DFT results

| formula | space group | case | method | remark | result |
|---|---|---|---|---|---|
| W2SrO6 | C2/m | - | HISS+SOC | - | minimum optical phonon frequency ω_min at the Γ point (imaginary modes negative) 114.3 cm⁻¹ |
| PdSi2 | Fm-3m | on the lattice of NiSi2 | r2SCAN | - | minimum optical phonon frequency ω_min at the Γ point (imaginary modes negative) 368.4 cm⁻¹ |
| Rh6TiW | P-6m2 | - | MACE-MPA-0 (machine-learned potential) | - | atomic volume 14.3 Å^3/atom |
| ZnCd2Sn2Te5 | R3m | - | r2SCAN | without LO-TO splitting | top zone-centre optical mode 162 cm⁻¹ |